When a neutral missing Ga atom (v_Ga) in ordered Ga₀.₅Al₀.₅P (R3m) (28 atoms per supercell) is calculated with DFT-PBE (remark: doubtful: the moment doesn't fit the electron count, so bands are partly filled on this k-mesh), the net magnetic moment of the simulation cell (spin only) is 1.672 μ_B and the largest local magnetic moment (spin contribution) is 0.210 μ_B. We ran DFT-r2SCAN on neutral interstitial N (Nᵢ) in cubic AlN (F4̄3m) (32 atoms per supercell) and found that its net magnetic moment of the simulation cell (spin only) is 1 μ_B.